the gas-phase dissociative electron attachment e⁻ + GaH2(SMe) → GaH2⁻ + SMe by B2GP-PLYP-D3(BJ)//ωB97X-D3(BJ) (remark: not checked against measurements) -> thermodynamic threshold (T = 0 K) 2.48 eV
gas-phase dissociative ionization e⁻ + SiMe2(NEtMe) → SiMe2 + NEtMe⁺ (rearranged) + 2 e⁻ by CCSD(T)//ωB97X-D3(BJ) (remark: not checked against measurements) -> thermodynamic threshold (T = 0 K) 8.11 eV
gas-phase dissociative electron attachment e⁻ + SiMe → Si + CH3⁻ by B2GP-PLYP-D3(BJ)//ωB97X-D3(BJ) (remark: not checked against measurements) -> thermodynamic threshold (T = 0 K) 2.94 eV
the gas-phase dissociative electron attachment e⁻ + SeO(OH)2 → SeO(OH) + OH⁻ by B2GP-PLYP-D3(BJ)//ωB97X-D3(BJ) (remark: not checked against measurements) -> thermodynamic threshold (T = 0 K) 1.06 eV
gas-phase ion-pair formation e⁻ + Rh(Me-amd)(cod) → Rh(cod)⁺ + Me-amd⁻ + e⁻, Me-amd: N,N'-dimethylacetamidinato, cod: 1,5-cyclooctadiene by r2SCAN-D4//ωB97X-D3(BJ) (remark: not checked against measurements) -> thermodynamic threshold (T = 0 K) 8.15 eV
gas-phase dissociative electron attachment e⁻ + Hf(NHMe)4 → Hf(NHMe)3⁻ + NHMe by ωB97M-V//ωB97X-D3(BJ) (remark: not checked against measurements) -> thermodynamic threshold (T = 0 K) 4.12 eV
the gas-phase dissociative ionization e⁻ + GeCl3(O2CH) → GeCl3 + O2CH⁺ (rearranged) + 2 e⁻ by B2GP-PLYP-D3(BJ)//ωB97X-D3(BJ) (remark: not checked against measurements) -> thermodynamic threshold (T = 0 K) 11.35 eV
dissociative electron ionisation of isolated BH$_{2}$(NCO) (products: BH$_{2}$, NCO⁺, 2 e⁻) by ωB97M-V//ωB97X-D3(BJ) (remark: not checked against measurements) -> thermodynamic threshold (T = 0 K) 17.61 eV
reaction TaI$_{2}$(g) + e⁻ → TaI⁺(g) + I⁻(g) + e⁻ by CCSD(T)//ωB97X-D3(BJ) (remark: not checked against measurements; a ground state's spin is unsure) -> thermodynamic threshold (T = 0 K) 7.92 eV
gas-phase dissociative electron attachment e⁻ + ZnEt(SMe) → ZnEt + SMe⁻ by CCSD(T)//ωB97X-D3(BJ) (remark: not checked against measurements) -> thermodynamic threshold (T = 0 K) 1.62 eV
fragmentation of gaseous SiF$_{2}$(NCO) into SiF$_{2}$ and NCO⁻ upon electron capture by B2GP-PLYP-D3(BJ)//ωB97X-D3(BJ) (remark: not checked against measurements) -> thermodynamic threshold (T = 0 K) -0.47 eV
the gas-phase dissociative ionization e⁻ + Ni(CNMe) → Ni + CNMe⁺ + 2 e⁻, CNMe: methyl isocyanide by B2GP-PLYP-D3(BJ)//ωB97X-D3(BJ) (remark: not checked against measurements; the double hybrid and the other functionals disagree) -> thermodynamic threshold (T = 0 K) 13.88 eV
gas-phase dissociative electron attachment e⁻ + TMDSO → (CH3)2SiHOSi(CH3)2⁻ + H, parent molecule: 1,1,3,3-tetramethyldisiloxane by PBE0-D3(BJ)//ωB97X-D3(BJ) (remark: not checked against measurements) -> thermodynamic threshold (T = 0 K) 2.86 eV
the gas-phase dissociative electron attachment e⁻ + TeEtCl → TeEt + Cl⁻ by B2GP-PLYP-D3(BJ)//ωB97X-D3(BJ) (remark: not checked against measurements) -> thermodynamic threshold (T = 0 K) -0.90 eV
the gas-phase dissociative ionization e⁻ + RhCp(py) → RhCp⁺ + pyridine + 2 e⁻, py: pyridine by ωB97M-V//ωB97X-D3(BJ) (remark: not checked against measurements) -> thermodynamic threshold (T = 0 K) 8.45 eV
dissociative electron attachment to gas-phase MoCl$_{4}$Br yielding MoCl$_{3}$Br⁻ + Cl by ωB97M-V//ωB97X-D3(BJ) (remark: not checked against measurements; far from the other functionals) -> thermodynamic threshold (T = 0 K) -1.27 eV
gas-phase DEA channel PO(OH)$_{2}$ + e⁻ → PO(OH)⁻ + OH by ωB97M-V//ωB97X-D3(BJ) (remark: not checked against measurements) -> thermodynamic threshold (T = 0 K) 2.01 eV
dissociative electron capture by gaseous MoF$_{2}$Cl$_{4}$ to give MoF$_{2}$Cl$_{3}$ + Cl⁻ by r2SCAN-D4//ωB97X-D3(BJ) (remark: not checked against measurements) -> thermodynamic threshold (T = 0 K) -1.66 eV
gas-phase dissociative ionization e⁻ + ZnCl(StBu) → ZnCl⁺ + StBu + 2 e⁻ by B2GP-PLYP-D3(BJ)//ωB97X-D3(BJ) (remark: not checked against measurements) -> thermodynamic threshold (T = 0 K) 12.30 eV
the gas-phase ion-pair formation e⁻ + InF3(CO) → InF3⁻ + CO⁺ + e⁻ by ωB97M-V//ωB97X-D3(BJ) (remark: not checked against measurements) -> thermodynamic threshold (T = 0 K) 12.21 eV
the gas-phase dissociative ionization e⁻ + MoO2ClBr → MoOClBr⁺ + O + 2 e⁻ by B2GP-PLYP-D3(BJ)//ωB97X-D3(BJ) (remark: not checked against measurements) -> thermodynamic threshold (T = 0 K) 15.27 eV
the gas-phase dissociative ionization e⁻ + RuO2I2 → RuO2I + I⁺ + 2 e⁻ by PBE0-D3(BJ)//ωB97X-D3(BJ) (remark: not checked against measurements; includes a large, rough spin-orbit shift) -> thermodynamic threshold (T = 0 K) 11.99 eV
the gas-phase dissociative electron attachment e⁻ + PMe2Ph → PMePh⁻ + CH3 by B2GP-PLYP-D3(BJ)//ωB97X-D3(BJ) (remark: not checked against measurements) -> thermodynamic threshold (T = 0 K) 1.66 eV
gas-phase dissociative electron attachment e⁻ + Ti(NMe2)2(OH)2 → Ti(NMe2)2(OH)⁻ + OH by ωB97M-V//ωB97X-D3(BJ) (remark: not checked against measurements; a ground state's spin is unsure; spin-contaminated) -> thermodynamic threshold (T = 0 K) 4.66 eV